DFT results

With PBE, we obtain for PdAu (space group R-3m) ((0001)-plane biaxial strain: +0.5%) (remark: doubtful) a DOS near E_F (about ±0.2 eV) of 0.643 states/eV per atom. Calculations on Ni3HgC (space group Pm-3m) with optB88-vdW yield a DOS near E_F (about ±0.2 eV) of 0.813 states/eV per atom. With optB86b-vdW, we obtain for an isolated sheet of VSnSe4 (in-plane strain: -0.75%, biaxial) a DOS near E_F (about ±0.2 eV) of 0.506 states/eV per atom, a degree of spin polarisation around E_F of 59.07 % and a largest single-site spin moment (m_max) of 0.959 μ_B. With PBEsol, we obtain for TaVS5 (space group I4mm) a DOS near E_F (about ±0.2 eV) of 0.571 states/eV per atom. Calculations on B1 GaAs with PBE yield a DOS near E_F (about ±0.2 eV) of 0.577 states/eV per atom and a mean magnitude of the group velocity on the Fermi surface of 9.322 10⁵ m/s. Calculations on ZnSiSb2 (space group P3m1) (uniaxial strain ε = +3.6% along [0001]) with vdW-DF-cx yield a DOS near E_F (about ±0.2 eV) of 0.312 states/eV per atom. Calculations on LaLuNi2O6 (space group Imm2) (FM ordering) with PBEsol yield a DOS near E_F (about ±0.2 eV) of 0.372 states/eV per atom, a degree of spin polarisation around E_F of -15.84 % and a largest single-site spin moment (m_max) of 0.222 μ_B. Calculations on Hg2SeTe (space group R-3m) (fixed Cd2SeTe cell) with LDA yield a DOS near E_F (about ±0.2 eV) of 0.560 states/eV per atom and a mean magnitude of the group velocity on the Fermi surface of 6.828 10⁵ m/s. Calculations on Cu6AlGa (space group Pmm2) (at 15 GPa) with r²SCAN+D3(BJ) yield a DOS near E_F (about ±0.2 eV) of 0.276 states/eV per atom. Calculations on RuS2 (space group P-3m1) with PBE+D3(BJ) yield a DOS near E_F (about ±0.2 eV) of 1.180 states/eV per atom, a mean magnitude of the group velocity on the Fermi surface of 2.460 10⁵ m/s, a degree of spin polarisation around E_F of -15.41 %, a largest single-site spin moment (m_max) of 0.347 μ_B and an energy relative to the pyrite phase of 443.0 meV per atom. Calculations on Ta2AlN3 (space group P-6) with PBE (remark: doubtful) yield a DOS near E_F (about ±0.2 eV) of 0.087 states/eV per atom. Calculations on CoNi2Si6 (space group Immm) (uniaxial strain ε = -2% along [010]) with r²SCAN+rVV10 yield a DOS near E_F (about ±0.2 eV) of 0.128 states/eV per atom. With PBE, we obtain for BiInO2Te (space group I4mm) a DOS near E_F (about ±0.2 eV) of 0.180 states/eV per atom. Calculations on Sn2GeSi (space group Pmm2) (uniaxial strain ε = +0.5% along [001]) with LDA (remark: doubtful) yield a DOS near E_F (about ±0.2 eV) of 0.087 states/eV per atom. Calculations on Ni (space group Im-3m) with PBE yield a DOS near E_F (about ±0.2 eV) of 1.657 states/eV per atom, a mean magnitude of the group velocity on the Fermi surface of 2.663 10⁵ m/s, a degree of spin polarisation around E_F of -67.10 % and a largest single-site spin moment (m_max) of 0.561 μ_B. Measurements on Ni (fcc, Fm-3m) find an ordered moment of 0.6 μB (for Ni, 0 K, neutron diffraction). With vdW-DF-C09, we obtain for InNbP2Cl2 (space group P2/m) (remark: doubtful) a DOS near E_F (about ±0.2 eV) of 0.502 states/eV per atom. With LDA (VWN), we obtain for HfW (space group Pm-3m) ((110)-plane biaxial strain: +0.8%) a DOS near E_F (about ±0.2 eV) of 1.550 states/eV per atom and a mean magnitude of the group velocity on the Fermi surface of 5.066 10⁵ m/s. With PBE+D3(BJ), we obtain for ZnGeN2 (space group P-6m2) (at 0.5 GPa) a DOS near E_F (about ±0.2 eV) of 0.396 states/eV per atom. Calculations on Ga4N3As (space group P3m1) (uniaxial strain ε = +3% along [1-100]) with optB88-vdW yield a DOS near E_F (about ±0.2 eV) of 0.097 states/eV per atom. With LDA, we obtain for NbMoN2I2 (space group P-6m2) a DOS near E_F (about ±0.2 eV) of 0.702 states/eV per atom. With rev-vdW-DF2, we obtain for TiTa2C3 (space group P-3m1) (fixed HfTa2C3 cell) a DOS near E_F (about ±0.2 eV) of 0.337 states/eV per atom. With PBE, we obtain for TaNbN2 (space group Cm) (remark: doubtful) a DOS near E_F (about ±0.2 eV) of 0.064 states/eV per atom. Calculations on HfN (space group P63/mmc) with PBE yield a DOS near E_F (about ±0.2 eV) of 0.271 states/eV per atom, a mean magnitude of the group velocity on the Fermi surface of 5.140 10⁵ m/s and an energy relative to the rock-salt phase of 25.23 meV per atom. Calculations on Pt4Au3 (space group R3m) (uniaxial [0001] strain of +3%, laterally clamped) with PBE yield a DOS near E_F (about ±0.2 eV) of 0.913 states/eV per atom.